First-principles data

Q: What does r2SCAN give for the (110) surface of ordered PbS0.5Se0.5 in P4mm, tetragonal (d_slab = 9.2 Å)?
A: The CBM depth below vacuum is 3.49 eV.